Computed values

PBEsol gives the band of the bend of OH bonded to Hf and Si (mixed with the Si-O stretch of OH bonded to Si; bend of OH bonded to Si; 2 modes per cell) at the reacting site before the step Hf-O-H* + Ti(OMe)4 → Hf-O-Ti(OMe)3* + MeOH (earlier: HfCl4 binds at O-H and loses Cl as HCl, then H2O replaces the grafted group's Cl with OH, releasing HCl (three times)) on α-cristobalite SiO₂(101) surface with 4.9 single silanol groups per nm² (in-plane cell area of 1.6 nm²) (remark: not checked against measurements; rough, from few k-points) an integrated IR absorption intensity per cell, summed over both in-plane polarisations of 430 km/mol.